Simulation summary

Q: What does r2SCAN+D3(BJ) give for Ba₃PbO₄ in No. 99 (remark: doubtful: the cell and its end members may not have kept one structure)?
A: The energy of mixing from PbO and BaO in the P4/nmm structure is 2.283 meV/atom.